gallium nitride (GaN), Mg_Ga–Al_Ga center, q = 0, S = 1/2, approximately C1 symmetry
functional: PBEsol on HSE06 geometries
remark: may not be the lowest state of this charge; not fully relaxed; the cell is far too small for this state; not a gapped ground state in this method
net unpaired spin on all aluminum atoms combined: 0.00 electrons
net unpaired spin on all gallium atoms combined: 0.01 electrons
net unpaired spin on all magnesium atoms combined: 0.00 electrons
net unpaired spin on all nitrogen atoms combined: 0.99 electrons

interstitial Y in amorphous W₆₄B₂₀N₁₆, largest interstitial voids as initial sites, relaxed, arithmetic mean over sites
functional: DFT (r2SCAN)
remark: not checked against measurements; a learned potential made the glass
solution energy with bulk yttrium as the reference state: -0.63 eV

monoclinic ZrO2 (space group P21/c), C on O's site next to Si on Zr's site, charge +1, spin 1/2, on the O site with 4 Zr at a mean 2.21 Å, about C1 symmetry, nucleus: Si with 3 O at 1.64 to 1.67 Å and 1 C at 1.86 Å, part of the defect, 1.86 Å from the atom with the most spin
functional: r²SCAN on HSE06 geometries
remark: this charge is never the stable one; the isotropic part lacks core polarization
Si-29 contact hyperfine constant: 39.6 MHz
A_dip(²⁹Si) (A∥ = A_iso + 2A_dip): -3.41 MHz

amorphous In-Ga-Zn-O (In:Ga:Zn = 5:1:3), 96 O atoms, quenched structure 5, no defects
functional: LAK on r²SCAN geometries
remark: such values missed their lab check; a learned potential made the glass
average absolute nuclear quadrupole coupling constant C_Q of ¹⁷O across all sites: 2.79 MHz
average magnitude of C_Q(¹⁷O) for the 29 O atoms bonded to 3 metals: 4.08 MHz
average magnitude of C_Q(¹⁷O) for the 66 O atoms bonded to 4 metals: 2.23 MHz

interstitial H in amorphous In-Mg-O with an In/Mg atomic ratio of 5/1, average over samples
functional: HISS + transition-state theory with r²SCAN prefactors
remark: a learned potential made the glass; the activation energy is too high, to judge by measurements on In-Ga-Zn oxides
log10 D_eff [cm²/s] (T = 100 °C, EF = CBM, trapping at q = -1): -19.3
log10 D_eff [cm²/s] (T = 200 °C, EF = CBM, trapping at q = -1): -15.5
log10 D_eff [cm²/s] (T = 300 °C, EF = CBM, trapping at q = -1): -13.1
log10 D_eff [cm²/s] (T = 400 °C, EF = CBM, trapping at q = -1): -11.3

Zn2SnO4 (P4122) with Cl on 1.56% of the O sites (7.7×10²⁰ cm⁻³), periodic array of neutral dopants, site beside 3 Zn and 1 Sn, at the undoped r2SCAN lattice, no spin-orbit coupling
functional: TASK on r²SCAN geometries
remark: the same calculation in HSE06 missed its lab check
EF − E_VBM: 3.766 eV
absorption-edge blueshift: 0.865 eV
m*_opt (electrons): 0.420 m_0
bare free-carrier plasmon energy: 1.59 eV

nickel silicide (NiSi₂) (space group Fm-3m, cubic), Ir solute, chemical potentials bounded by the elemental phases or spontaneous vacancy formation, competing compounds not considered
functional: DFT (r2SCAN)
remark: not checked against measurements
equilibrium activation energy for diffusion by the interstitial mechanism, relative to its most stable site (Ni-rich limit): 5.23 eV
equilibrium activation energy for diffusion by the interstitial mechanism, relative to its most stable site (Si-rich limit): 5.57 eV

α-cristobalite SiO2(101) with 4.9 single silanols per nm², Pd atom (in a molecule with no bond to the surface; bonded to 4 O) of intact adsorbed Pd(acac)2, coverage 0.61 per nm²
functional: r²SCAN+rVV10
shortest Pd-O bond distance: 1.97 Å
longest Pd–O bond length: 1.99 Å
height along the surface normal, measured from the adsorbate-free slab's topmost heavy atom: 1.8 Å

first transition state in the aqueous cleavage of the Hf-O bond of Hf(OSiH3)2(OH)-OSiH3 (a cluster model of a silicate of Hf) by H3PO4, 3 further explicit waters, etchant at 1 mol/L, a path on which the metal first binds the new group; at this point: Hf-O forms
functional: ωB97M-V/SMD//B3LYP-D4
Wiberg bond order between the central Hf and the leaving O: 0.84
IAO net charge q(Hf) of the central atom: 1.74 e
IAO charge q(O) of the leaving atom: -0.91 e
WBI of the forming Hf–O bond: 0.11

clean (100) surface of MgO, reaction Si2Cl6 → SiCl3* + SiCl3* (dissociative adsorption; SiCl3 = trichlorosilyl), surface supercell of 1.41 nm²
functional: r²SCAN+rVV10
remark: not checked against measurements; that state lies past the path's highest saddle
precursor-state adsorption energy before reaction (negative = bound): -1.79 eV

polar orthorhombic (Pca21) HfO₂ with Be on 3.12% of the cation sites and compensating vacancies on 1.56% of the O sites, (111) film, +2% biaxial strain, Hf₃₁BeO₆₃ SQS cell, homogeneous polarization switching via Pbcm with O crossing the cation planes
functional: r²SCAN+rVV10
remark: this method missed its lab check; real films switch at far lower fields
intrinsic Ec from the steepest slope of the path (forward): 19.7 MV/cm
Ec (intrinsic, max. path slope, backward): 18.2 MV/cm

SiI₂OC(CH₃)(CHC(CH₃)(O))(a) → SiIOC(CH₃)(CHC(CH₃)(O))(a) + I(a) over ScSi(010) (Sc/Si-terminated, axes c < a < b)
functional: RPBE//rev-vdW-DF2
remark: further bonds break past the saddle
activation energy from the adsorbed reactant: 0.13 eV

amorphous SiOC (9 at.% C, no H, modeled as Si₄₂C₁₀O₆₄), reaction Si-C + HCl → Si-Cl + H-C of one molecule with one Si-C bond, at one 1.88 Å bond picked for a low transition state, with the attacked Si bonded to 2 O and 2 C, and the leaving C to 4 Si at angles of 87°, 109° and 139° to the bond, with the molecule beside it, before it reacts
functional: r²SCAN+rVV10
remark: the glass is a bond-switching model
Bader effective charge of the Si being attacked: 3.02 e
Bader charge of the leaving carbon: -2.75 e
net Bader charge on the reacting molecule's Cl: -0.36 e
QTAIM charge of the transferred H atom: 0.35 e

non-crystalline GeS₂, reaction S-S + H2O → S-OH + H-S of one molecule with one S-S bond, single S–S bond (2.06 Å) chosen for a low TS energy, attacked S with 1 S and 1 Ge neighbours, leaving S with 1 S and 1 Ge neighbours at an angle of 106° to the bond
functional: transition-state theory on r²SCAN+rVV10
remark: not checked against measurements; a learned potential made the glass; other bonds change too; may be several orders of magnitude too high; no tunnelling or back reaction
log₁₀ of the elementary-step rate constant in s⁻¹ once the molecule has reached the bond, at 25 °C: -22.7
log10 of the number of reactions per bond per second at 25 °C when equilibrated with the gas at 1 bar: -26.0

1L-PbTe in the SnS-type phase, polar initial guess, then relaxed
functional: DFT-LDA
remark: not checked against measurements; it has no polar well
computed VBM–CBM gap: 1.07 eV

iridium oxide (IrO₂) (space group P4₂/mnm, tetragonal), vacancy-mediated titanium diffusion, Ir-site species + V_Ir pair, chemical-potential range cut off by elemental precipitation or spontaneous vacancies, stability against other compounds not imposed
functional: PBEsol on r²SCAN geometries
remark: the same calculation in r2SCAN missed its lab check; a lower path may be missing; diffusion in real samples may be far faster
activation energy of diffusion with equilibrium vacancies, Ir-rich: 7.57 eV
activation energy of diffusion with equilibrium vacancies, O-rich: 4.92 eV

bare GaAs(110), etch step (*As)2(*AsH)GaF → the surface without it + GaF(g) (GaF leaving; once the site has reacted with 1 HF), 1.35 nm² cell
functional: HSE06-D3(BJ)//r²SCAN+rVV10
remark: not checked against measurements; it's only for a move to another site
E(adsorbed products) − E(reactants), before desorption: 1.73 eV

amorphous In-Ga-Zn oxide (In:Ga:Zn = 4:2:3), O atom (bonded to 1 In and 2 Ga; 2.62 Å from the defect) at an O vacancy with one H 2.2 Å away (charge -1; as H on metal; the missing O was bonded to 2 In and 2 Ga; the metals nearest to the vacant site are In at 1.5 Å, Zn at 1.7 Å, In at 2.3 Å, Ga at 2.8 Å and Ga at 3.7 Å)
functional: HSE06 on r²SCAN geometries
remark: such values missed their lab check; a learned potential made the glass; metals trap two of the electrons, and in HSE06 such forms are almost never as stable as charge +1; the sign means little, as η is near 1
¹⁷O quadrupole coupling C_Q (eQV_zz/h): -4.15 MHz

amorphous In-Ga oxide (In:Ga = 1:1), O atom (neighbours In at 2.06 Å (which has 5 O), In at 2.06 Å (5 O), In at 2.11 Å (6 O); 2.77 Å from the defect) at an O vacancy (charge 0; the missing O was bonded to 3 In and 1 Ga; nearest metals Ga at 1.5 Å, In at 2.0 Å, In at 2.4 Å, In at 2.5 Å and Ga at 3.5 Å)
functional: HSE06 ΔSCF on r²SCAN geometries
remark: not checked against measurements; a learned potential made the glass
O 1s core-level shift (CLS) from the mean O binding energy in the pristine film: -0.31 eV

the gas-phase protolysis InF3 + H2O2 → In(OOH)F2 + HF
functional: collision-limit rate theory on ωB97M-V//ωB97X-D3(BJ)
remark: this method missed its lab check on rates; no saddle was found, and the real rate may be far lower
log10 of an upper limit on the rate constant (cm³ molecule⁻¹ s⁻¹) at 100 °C in the high-pressure limit: -12.8
log10 of an upper limit on the rate constant (cm³ molecule⁻¹ s⁻¹) at 200 °C in the high-pressure limit: -12.0
log10 of an upper limit on the rate constant (cm³ molecule⁻¹ s⁻¹) at 300 °C in the high-pressure limit: -11.5
log10 of an upper limit on the rate constant (cm³ molecule⁻¹ s⁻¹) at 400 °C in the high-pressure limit: -11.2

bare β-Ga2O3(010), Cl atom (in Cl3Zr; bonded to Zr, and to Ga of the surface; one of 2 alike) of reacted ZrCl4 (split into Cl3Zr (on Ga and O) and Cl (on Ga)), coverage 0.73 per nm²
functional: r²SCAN ΔSCF on r²SCAN+rVV10 geometries
remark: its lab check passed, but had no case like this; the surface is metastable, as it has a lower form; other products may be lower
binding energy Eb of the chlorine 2p3/2 level with respect to the vacuum level of the surface without adsorbates (calibrated to one measured line): 204.67 eV

C-doped AlSb (F-43m, 2.7×10²⁰ cm⁻³, 1.56% of Sb sites substituted), neutral dopants in a periodic supercell, lattice constants fixed at the undoped r2SCAN+rVV10 values, without SOC
functional: DFT (r2SCAN)
remark: not checked against measurements
shift with doping of the lowest-lying state of the split conduction band minimum (CBM): -0.026 eV
spectral weight of the lowest level formed by splitting of the conduction band edge Ec: 71 %
doping-induced shift of the second-lowest level of the split conduction band edge: 0.084 eV
unfolding weight of the second CBM sublevel in order of increasing energy: 23 %

EtOH adsorbed on InP(100)-(2×2), ending in P dimers with one H each, adsorbed without dissociation, 0.72/nm²
functional: rev-vdW-DF2//r²SCAN+rVV10
remark: not checked against measurements
adsorption energy (negative if bound): -0.50 eV

bare θ-TaN(0001), ending in Ta, recoil ejection of N from the surface, kick along the outward normal to the N atom, which has 6 N-Ta bonds to the surface and lies 1.47 Å below the highest atom, 0.89 nm² cell at 0 K, one trajectory after a recoil of 11.13 eV
functional: r²SCAN molecular dynamics
kinetic energy of the nitrogen atom's motion normal to the surface at 4.48 fs into the trajectory: 9.04 eV
kinetic energy of the nitrogen atom's motion normal to the surface at 9.9 fs into the trajectory: 5.04 eV
kinetic energy of the nitrogen atom's motion normal to the surface at 15.7 fs into the trajectory: 4.29 eV
kinetic energy of the nitrogen atom's motion normal to the surface at 21.99 fs into the trajectory: 7.24 eV
kinetic energy of the nitrogen atom's motion normal to the surface at 26.33 fs into the trajectory: 8.12 eV
kinetic energy of the nitrogen atom's motion normal to the surface at 31.66 fs into the trajectory: 6.14 eV

pristine Rh(111), Ru atom (in C5H5Ru; bonded to 5 C, and to 3 Rh of the surface) of reacted RuCp2 (split into C5H5Ru (on Rh) and C5H5 (on Rh)), adsorption density 1.01 nm⁻²
functional: r²SCAN ΔSCF on r²SCAN+rVV10 geometries
remark: not checked against measurements; other products may be lower; less sure for a transition metal in a compound
core-level Ru 3d5/2 binding-energy shift (relative to Ru bonded to 10 C in gaseous RuCp2, after adding the adsorbate-free surface's work function): -0.94 eV
initial-state part of the Ru 3d5/2 shift (relative to Ru bonded to 10 C in gaseous RuCp2, after adding the adsorbate-free surface's work function): 2.30 eV
final-state (screening) part of the Ru 3d5/2 shift (relative to Ru bonded to 10 C in gaseous RuCp2, after adding the adsorbate-free surface's work function): -3.24 eV

RuAl intermetallic (space group Pm-3m, cubic), In_Al
functional: PBEsol on r²SCAN geometries
remark: not checked against measurements
In impurity formation energy, referenced to bulk In and bulk Al: 1.97 eV

(Ca, Zr) co-doped layered hexagonal GaN with 16.7% Ca and 16.7% Zr on the cation sites, layers held flat, in-plane cell vectors of the wurtzite phase's (0001) plane scaled by -2% biaxial strain, one special quasi-random Ga₃₂Ca₈Zr₈N₄₈ cell
functional: r²SCAN+rVV10
volume per cation: 25.35 Å^3
c/a ratio: 1.646
σin-plane, mean (+ tensile, − compressive): -16.2 GPa

4H-CSi, Si_C–Sc_Si center, 4H polytype, charge +3, on the Si site with 4 C at 1.88 to 1.89 Å and the C site with 4 Si at 1.89 Å, atom: C with 5 Si at 1.91 to 2.00 Å, 1.9 Å from the defect
functional: HSE06 ΔSCF on r²SCAN geometries
remark: such values missed their lab check
C 1s binding energy shift with respect to the corresponding site in the pristine bulk: 2.11 eV
C 1s XPS chemical shift vs. the mean of all carbon sites in the defect-free crystal: 2.13 eV

amorphous In-Ga-Zn oxide (In:Ga:Zn = 3:1:1), Ga atom (bonded to 4 O at 1.80 to 1.85 Å), defect-free, quenched sample 5
functional: LAK on r²SCAN geometries
remark: such values missed their lab check; a learned potential made the glass
⁷¹Ga quadrupolar coupling constant C_Q: -16.6 MHz

amorphous In-Ga-Zn oxide (In:Ga:Zn = 1:3:2), O atom (bonded to 1 Ga and 2 Zn; 3.39 Å from the defect) at an O vacancy (charge 0; the missing O was bonded to 3 Ga; nearest metals Ga at 1.6 Å, Ga at 2.5 Å, Zn at 2.6 Å, Ga at 2.6 Å and Ga at 3.3 Å)
functional: DFT (r2SCAN)
remark: not checked against measurements; a learned potential made the glass; with the core hole its sign may differ
O 1s binding energy shift in the initial-state approximation, relative to the O mean in the pristine film: -0.30 eV
initial-state contribution to the O 1s binding energy shift, referenced to the same atom with no defect present: -0.04 eV

amorphous In-Ga-Zn-O (In:Ga:Zn = 2:1:3), O atom (bonded to 1 Ga and 4 Zn; 2.67 Å from the defect) at interstitial H (charge -1; as H on metal; nearest metals Zn at 1.6 Å, Zn at 1.7 Å, Ga at 2.5 Å, Zn at 2.5 Å and Ga at 3.0 Å)
functional: HSE06 on r²SCAN geometries
remark: such values missed their lab check; a learned potential made the glass; usually not the lowest form at this charge
¹⁷O quadrupole coupling C_Q (eQV_zz/h): -1.11 MHz

clean Si(111)(2×2), adatom–rest-atom model, O atom (in ClMoO2; bonded to Mo, and to Si of the surface; one of 2 alike) of reacted MoO2Cl2 (split into ClMoO2 (on Si) and Cl (on Si)), adsorption density 0.65 nm⁻²
functional: HSE06 ΔSCF on r²SCAN+rVV10 geometries
remark: its lab check passed, but had no case like this; the real surface's full reconstruction is left out; other products may be lower; less sure, as electrons probably drifted into a level that the hole pulls down
binding energy Eb of the oxygen 1s level with respect to the vacuum level of the surface without adsorbates (calibrated to one measured line): 535.28 eV